Simulation summary

| compound | space group | method | bulk modulus [GPa] | experiment |
|---|---|---|---|---|
| BeAl2O4 | Pnma | optB88-vdW | 221 | bulk modulus = 242 GPa (olivine, single crystal, 300 K, isothermal, K' fixed at 4, natural sample, high-pressure X-ray diffraction) |